DFT results

According to RPBE//r²SCAN+rVV10, the reaction Hf(Me2amd)2* + H(Me2amd)(g) → Hf(Me2amd)3* + H* (on O) (Me2amd = N,N'-dimethylacetamidinate) at a top Hf atom (originally bonded to 5 O) on bare amorphous HfO2 (1.19 nm² cell) (remark: not checked against measurements; a state may be metastable; crowded by its periodic images; one patch of a glass that a learned potential made; the last uptake includes an O atom's return to its site) has a ΔE_rxn for the ligand-uptake step of -0.22 eV.
According to ωB97M-V//r²SCAN+rVV10, the reaction Sc(OCH3)* + F* + CH3OH(g) → Sc(OCH3)2* + HF(g) at a top Sc atom (originally bonded to 5 F) on fivefold-coordinated site on ScF3(100) (surface unit cell of 1.62 nm²) (remark: not checked against measurements) has a ΔE_rxn for the ligand-uptake step of 0.56 eV.
At the r²SCAN+rVV10 level, the reaction Mg* + Cl* + H2O(g) → Mg(OH)* + HCl(g) at a top Mg atom (originally bonded to 5 Cl) on MgCl2 surface with (10-14) orientation (surface unit cell of 1.56 nm²) (remark: not checked against measurements) shows a ΔE_rxn for the ligand-uptake step of 0.00 eV.
At the ωB97M-V//r²SCAN+rVV10 level, the reaction Y* + NH3(g) → Y(NH3)* at a top Y atom (originally bonded to 8 F) on YF3 surface with (010) orientation (surface unit cell of 1.66 nm²) (remark: not checked against measurements) shows a ΔE_rxn for the ligand-uptake step of -1.11 eV.
At the ωB97M-V//r²SCAN+rVV10 level, the reaction Zr(acac)3* + F* + Hacac(g) → Zr(acac)4* + HF(g) at a top Zr atom (originally bonded to 6 F) on β-ZrF4(100) (1.54 nm² cell) (remark: not checked against measurements; a state may be metastable; crowded by its periodic images) shows a ΔE_rxn for the ligand-uptake step of 0.64 eV.
According to rev-vdW-DF2//r²SCAN+rVV10, the reaction Ga(NMe2)* + F* + Ga(NMe2)3(g) → Ga(NMe2)2* + GaF(NMe2)2(g) at a top Ga atom (originally bonded to 5 F) on fivefold-coordinated site on GaF3(01-12) (surface unit cell of 2.01 nm²) (remark: not checked against measurements; a state may be metastable; a structure isn't fully relaxed; its electronic state is in doubt) has a ΔE_rxn for the ligand-uptake step of -1.44 eV.
At the RPBE//r²SCAN+rVV10 level, the reaction Ca* + F* + HCl(g) → CaCl* + HF(g) at a top Ca atom (originally bonded to 7 F) on CaF2 surface with (111) orientation (surface unit cell of 1.52 nm²) (remark: not checked against measurements) shows a ΔE_rxn for the ligand-uptake step of 0.01 eV.
At the ωB97M-V//r²SCAN+rVV10 level, the reaction Li* + F* + Ga(NMe2)3(g) → Li(NMe2)* + GaF(NMe2)2(g) at a top Li atom (originally bonded to 5 F) on LiF surface with (100) orientation (surface unit cell of 1.18 nm²) (remark: not checked against measurements) shows a ΔE_rxn for the ligand-uptake step of 2.24 eV.
At the r²SCAN+rVV10 level, the reaction IrCl2* + PMe3(g) → IrCl2(PMe3)* at the added Ir atom (originally bonded to 3 Ir) on Ir(111) with an adatom (surface unit cell of 1.59 nm²) (remark: not checked against measurements; a state may be metastable) shows a ΔE_rxn for the ligand-uptake step of -2.73 eV.
At the rev-vdW-DF2//r²SCAN+rVV10 level, the reaction Hf* + F* + CH3OH(g) → Hf(OCH3)* + HF(g) at a top Hf atom (originally bonded to 6 F) on HfF4 surface with (100) orientation (surface unit cell of 1.52 nm²) (remark: not checked against measurements) shows a ΔE_rxn for the ligand-uptake step of -0.07 eV.
According to rev-vdW-DF2//r²SCAN+rVV10, the reaction Al(CF3COO)* + CF3COOH(g) → Al(CF3COO)2* + H* (on O) at a top Al atom (originally bonded to 3 O) on bare amorphous Al2O3 (1.11 nm² cell) (remark: not checked against measurements; one patch of a glass that a learned potential made) has a ΔE_rxn for the ligand-uptake step of -2.93 eV.
According to HSE06-D3(BJ)//r²SCAN+rVV10, the reaction Al(CH3)2* + F* + Al(CH3)3(g) → Al(CH3)3* + AlF(CH3)2(g) at a top Al atom (originally bonded to 5 F) on fivefold-coordinated site on the α-AlF3 (01-12) surface (surface unit cell of 1.92 nm²) (remark: not checked against measurements; a state may be metastable; includes a rearrangement of the surface) has a ΔE_rxn for the ligand-uptake step of 0.76 eV.
At the HSE06-D3(BJ)//r²SCAN+rVV10 level, the reaction Zr* + Hhfac(g) → Zr(hfac)* + H* (on O) at a top Zr atom (originally bonded to 6 O) on bare monoclinic ZrO2(-111) (1.33 nm² cell) (remark: not checked against measurements) shows a ΔE_rxn for the ligand-uptake step of -2.89 eV.
At the rev-vdW-DF2//r²SCAN+rVV10 level, the reaction GaCl3(PMe3)* + PMe3(g) → GaCl3(PMe3)2* at a top Ga atom (originally bonded to 3 O) on β-Ga2O3 (010), clean surface (surface unit cell of 1.37 nm²) (remark: not checked against measurements; a state may be metastable; the surface is metastable, as it has a lower form) shows a ΔE_rxn for the ligand-uptake step of -0.55 eV.
At the HSE06-D3(BJ)//r²SCAN+rVV10 level, the reaction Ti* + F* + Hacac(g) → Ti(acac)* + HF(g) at a top Ti atom (originally bonded to 4 O and 2 F) on fluorinated anatase TiO2(101), with 10.3 F per nm² (1.16 nm² cell) (remark: not checked against measurements) shows a ΔE_rxn for the ligand-uptake step of -0.22 eV.
At the r²SCAN+rVV10 level, the reaction Mo(hfac)* + Hhfac(g) → Mo(hfac)2* + 0.5 H2(g) at the added Mo atom (originally bonded to 4 Mo) on Mo(110) with an adatom (1.75 nm² cell) (remark: not checked against measurements; a state may be metastable) shows a ΔE_rxn for the ligand-uptake step of -4.54 eV.
At the r²SCAN+rVV10 level, the reaction Y(acac)2* + F* + Hacac(g) → Y(acac)3* + HF(g) at a top Y atom (originally bonded to 3 O and 3 F) on fluorinated bixbyite Y2O3(111) with 3.1 F/nm² (surface unit cell of 1.94 nm²) (remark: not checked against measurements; a state may be metastable) shows a ΔE_rxn for the ligand-uptake step of 0.57 eV.
According to r²SCAN+rVV10, the reaction In(OCH3)* + CH3OH(g) → In(OCH3)2* + H* (on O) at a top In atom (originally bonded to 5 O) on bare bixbyite In2O3(111) surface (surface unit cell of 1.78 nm²) (remark: not checked against measurements; a state may be metastable) has a ΔE_rxn for the ligand-uptake step of -1.79 eV.
According to rev-vdW-DF2//r²SCAN+rVV10, the reaction Al(acac)* + F* + Sn(acac)2(g) → Al(acac)2* + SnF(acac)(g) at a top Al atom (originally bonded to 4 F and 2 O) on glassy AlOF (rebuilt surface structure, A_cell = 1.39 nm²) (remark: not checked against measurements; a state may be metastable; one site of one small amorphous model) has a ΔE_rxn for the ligand-uptake step of 0.28 eV.
According to HSE06-D3(BJ)//r²SCAN+rVV10, the reaction Ca* + HCOOH(g) → Ca(HCOO)* + H* (on O) at a top Ca atom (originally bonded to 5 O) on bare CaO(100) (1.37 nm² cell) (remark: not checked against measurements) has a ΔE_rxn for the ligand-uptake step of -2.38 eV.
According to rev-vdW-DF2//r²SCAN+rVV10, the reaction In* + F* + Zn(C2H5)2(g) → In(C2H5)* + ZnF(C2H5)(g) at a top In atom (originally bonded to 6 F) on InF3(01-12) (1.17 nm² cell) (remark: not checked against measurements; a state may be metastable) has a ΔE_rxn for the ligand-uptake step of 0.02 eV.
According to r²SCAN+rVV10, the reaction Zn* + F* + Hhfac(g) → Zn(hfac)* + HF(g) at a top Zn atom (originally bonded to 4 F and 1 O) on fluorinated (10-10) facet of wurtzite-phase ZnO carrying 11.9 F per square nanometre (surface unit cell of 1.34 nm²) (remark: not checked against measurements; the surface is metastable, as it has a lower form) has a ΔE_rxn for the ligand-uptake step of -0.38 eV.
According to rev-vdW-DF2//r²SCAN+rVV10, the reaction Si* + F* + HBr(g) → SiBr* + HF(g) at a top Si atom (originally bonded to 3 O and 1 F) on α-cristobalite SiO2(101) with 4.9 F per nm² (1.63 nm² cell) (remark: not checked against measurements) has a ΔE_rxn for the ligand-uptake step of 0.55 eV.
At the HSE06-D3(BJ)//r²SCAN+rVV10 level, the reaction Ni* + Hhfac(g) → Ni(hfac)* + H* (on O) at a top Ni atom (originally bonded to 5 O) on NiO(100) at zero adsorbate coverage (surface unit cell of 1.38 nm²) (remark: not checked against measurements) shows a ΔE_rxn for the ligand-uptake step of -1.66 eV.